Computed values

At the r²SCAN level, Mg2 O1 [P4/nmm] shows a density of 2.65 g/cm³, an energy above competing phases of 34 meV/atom, a cohesive energy of 4.04 eV/atom and a states at Fermi level of 0.13 per eV per atom.
At the r²SCAN level, B6 Co13 Ni10 [Fm-3m] shows a density of 8.44 g/cm³, an energy above competing phases of 57 meV/atom, a cohesive energy of 5.12 eV/atom and a states at Fermi level of 0.76 per eV per atom.
According to r²SCAN, Lu2 O5 Zn2 [P2/m] has a density of 8.11 g/cm³, an energy above competing phases of 51 meV/atom and a cohesive energy of 5.69 eV/atom.
At the r²SCAN level, SrNbWTe5 [P-1] shows a density of 6.53 g/cm³, an energy above competing phases of 181 meV/atom, a cohesive energy of 4.02 eV/atom and a states at Fermi level of 0.27 per eV per atom.